Computed values

Au₂SnCuIn₂ (space group P4̄m2, #115) by r2SCAN-L -> density of electronic states g(E) within roughly 0.2 eV on either side of the Fermi level 0.383 states/eV per atom
HfV₂PtS₈ (space group C2/m, #12) by MVS -> net spin moment 0.17 μB/atom
Sr2Pd3O5 (space group Cmmm) by GGA-PBEsol -> density of electronic states g(E) within roughly 0.2 eV on either side of the Fermi level 0.604 states/eV per atom
Ni₂AuCu₃ (space group P4/mmm, #123) by GGA-PBEsol -> wavenumber of the lowest-lying optical phonon at the Brillouin zone centre (negative if imaginary) 99.71 cm⁻¹
Er2BiTe (space group R-3m), at 1.5 GPa by GGA-PBEsol -> net spin moment 1.25 μB/atom
CuGeSbTe (space group R3m, #160), +1.2% shear strain between [0001] and [11-20] by HSE -> density of electronic states g(E) within roughly 0.2 eV on either side of the Fermi level 0.094 states/eV per atom, strain energy 0.294 meV/atom, τ_shear 0.288 GPa
copper palladium nitride (PdCu₃N) (space group Pm3̄m, #221) by LDA -> density of electronic states g(E) within roughly 0.2 eV on either side of the Fermi level 0.088 states/eV per atom
InAlPAs (space group P4̄m2, #115) by PET-OMAD-S (machine-learned potential) -> heat of formation -0.33 eV atom⁻¹